r²SCAN+U gives Li$_{2}$TlCrF$_{6}$ [C2/c, monoclinic] an on-site magnetic moment m_Cr of 2.40 μ_B.